crystal; space group; case; method; result
LaYInGa; No. 216; (110) surface, 7.9 Å slab; r²SCAN+SOC; density of states within about 0.2 eV of the Fermi energy 1.111 states/eV per atom
WCoGe; No. 189; (101̄0) surface, 5.2 Å slab; HSE12s; "density of states within about 0.2 eV of the Fermi energy 0.386 states/eV per atom; spin polarization near the Fermi level 23.02 %; largest on-site spin moment 2.039 Bohr magnetons"